{"formula": "Pb₂Sn₂S₃Se", "sg": "#166", "xc": "PET-OMAD-S (machine-learned potential)", "compression modulus [GPa]": 53}